Ta5GaSn2 (I4/mcm); r²SCAN, with independent particles; k (film, λ = 193 nm): 1.91; refractive index n of the film at 193 nm: 2.36; thickness needed to block 193 nm light to OD 3: 54 nm
tetragonal Zn2CdTeBr4 (I-4m2); r²SCAN with the gap of HSE06, with independent particles; k (film, λ = 193 nm): 1.10; refractive index n of the film at 193 nm: 2.23